Computed values

Formula	Space group	Functional	Thermal expansion along c at 300 K by a learned potential [10⁻⁶/K]
B2 Ir1 Th1	Pnma	PET-MAD, quasi-harmonic to first order, on a structure that the potential relaxed and DFT didn't	9.0
filled skutterudite CaOs4Sb12	Im-3	a learned potential, quasi-harmonic to first order, on a structure that the potential relaxed and DFT didn't	7.9
Cu2 Ga1 Lu1	Fm$\bar{3}$m	a learned potential, quasi-harmonic to first order, on a structure that the potential relaxed and DFT didn't	16.8
inverse perovskite La$_{3}$InO	-	PET-OMat, quasi-harmonic to first order, on a structure that the potential relaxed and DFT didn't	11.3